Formula, Space group, System, Functional, Average volume per atom [Å3/atom]
orthorhombic ordered Si₀.₁₂₅Ge₀.₈₇₅, "Amm2, #38", -, Tersoff (force field), 22
tetragonal Ti₂PbCaO₆, "P4/mmm, #123", -, PET-OMat-S (machine-learned potential), 12
tetragonal SnNb₂Ba₃O₉, "P4/mmm, #123", at 4 GPa, SevenNet-l3i5 (machine-learned potential), 14
orthorhombic cobalt diantimonide, "Pnnm, #58", -, DFT-LDA, 19